DFT results

crystal  system  functional  remark  enthalpy at 298 K relative to the separated reactants [kJ/mol]
pre-reactive complex of the abstraction RhH(PF3)4 + Cl → Rh(PF3)4 + HCl in the gas phase  doublet  ωB97M-V//ωB97X-D3(BJ)  not checked against measurements  -120.1
reactant complex of the gas-phase reaction Ru(C2H5)Cp(CO) + Si(NH2)(OSiH3)3 → RuH(NHSi(OSiH3)3)(C2H5)Cp(CO)  singlet; second reactant: a molecular model of an amino group on oxide; surface modeled: silicon oxynitride  ωB97M-V//ωB97X-D3(BJ)  not checked against measurements  -55.9